Calculated properties

[r2SCAN+rVV10] tetragonal ordered Cd0.75Zn0.25Se (space group I-42m, #121): calculated band gap = 1.2 eV
[r2SCAN] monoclinic O5PaSb (space group C2/c, #15): volume = 14 Å³/atom
[the study of doping limits (r2SCAN, against HSE06's band edges)] monoclinic CuPrSe2 (space group P21/c, #14): n-type doping limit below the conduction-band bottom = 0.81 eV, p-type doping limit above the valence-band top = -0.01 eV, lower doping limit = -0.01 eV
[r2SCAN, against HSE06's band edges] cubic Ca4O19Ta6 (space group I23, #197), nitrogen interstitial defect (N_i): defect's donor level, below the conduction-band bottom = 0.97 eV, defect's acceptor level, above the valence-band top = 3.47 eV, defect's deepest level, from the nearer band edge = 1.90 eV
[r2SCAN] cubic Cr4S8Si (space group F-43m, #216): shear modulus = 38 GPa, Young's modulus = 96 GPa
[r2SCAN] In2TeS5 (space group P1), (001) surface: surface energy = 0.1 J/m2
[r2SCAN+rVV10] orthorhombic CuTeY4 (space group Pnma, #62) (remark: the magnetic order is undecided): largest atomic moment = 0.20 μB, magnetisation = 0.11 T, size of the spin polarisation at Fermi level = 22 %, lead of parallel spins over the best other order = 1 meV per magnetic atom
[r2SCAN+D4] rhombohedral SSb2Te2 (space group R-3m, #166): density = 5.84 g/cm³, energy above competing phases = 3 meV/atom
[r2SCAN] triclinic O48Si23Tc (space group P1, #1) (remark: the magnetic order is undecided): largest atomic moment = 1.45 μB, magnetisation = 0.02 T, lead of parallel spins over the best other order = 0.0 meV per magnetic atom
[PBEsol] Sc5Cu2Sb (space group I4/mcm): bulk modulus = 80 GPa
[HSE06] monoclinic CsCuTe3 (space group C2/c, #15), wavelength: 589: refractive index at 589 nm on HSE06's bands = 3.15, birefringence at 589 nm on HSE06's bands = 1.505
[r2SCAN] monoclinic CdS3Zn2 (space group Cc, #9): formation energy = -0.9 eV/atom